crystal, case, method, remark, result
amorphous HfO2 with 6.7 OH per nm², "tetrakis(dimethylamido)molybdenum adsorbed, 1.19 nm² cell, gas at 10 Pa", transition-state theory on r2SCAN+rVV10, not checked against measurements; a structure isn't fully relaxed; one patch of a glass that a learned potential made, "log10(equilibrium coverage) of the molecularly adsorbed species at 250 °C, as a fraction of sites and with reactions neglected -5.9"
pristine W(110), "tetrakis(ethylmethylamido)hafnium adsorbed on a full inhibitor layer of aniline (bound by aniline → C6H6N* + ½ H2; 2.7 per nm²), 1.48 nm² cell", optB88-vdW//r2SCAN+rVV10, not checked against measurements, "adsorption energy for molecular (undissociated) adsorption, negative if favorable -1.23 eV"